Computed values

Crystal, Symmetry, Case, Method, Remark, Result, lab value
YScZnIn, F-43m, -, HSE06, -, DOS within ~0.4 eV of EF 0.491 states/eV per atom, -
MnN, "I4/mmm, tetragonal", "+2% biaxial strain in the (100) plane, other dimensions held", LDA, -, DOS within ~0.4 eV of EF 0.677 states/eV per atom; largest local magnetic moment (spin contribution) 2.815 μ_B, "unstrained MnN (θ, tetragonally distorted rocksalt, I4/mmm): ordered moment = 3.3 μB (for Mn, 298 K, neutron powder diffraction)"
SSc₆SnTe₄, "C2/m, monoclinic", -, OFR2, -, DOS within ~0.4 eV of EF 0.537 states/eV per atom, -
Ge₄Ir₄Nb₃, "Immm, orthorhombic", -, AM05, -, DOS within ~0.4 eV of EF 0.555 states/eV per atom, -
Ge₅SiSn₆, "P3m1, trigonal", -, r2SCAN, -, DOS within ~0.4 eV of EF 0.152 states/eV per atom, -
O₈U₃, "Cmmm, orthorhombic", started as Cmmm, PBEsol, doubtful, DOS within ~0.4 eV of EF 0.905 states/eV per atom; spin polarisation of the electronic states near the Fermi level 70.02 %, -
NTe, "Cmcm, orthorhombic", started as P21/c, LDA, -, DOS within ~0.4 eV of EF 0.241 states/eV per atom; relative energy E_rel (reference: Cmcm structure) -1.52 meV atom⁻¹, -
Cr₅Fe₃Mn₃Si₅, "R3m, rhombohedral", "+3% biaxial strain in the (0001) plane, other dimensions held", PBEsol, "doubtful: the cells may be in different spin or electronic states, so their differences needn't come from the stated change", DOS within ~0.4 eV of EF 0.845 states/eV per atom, -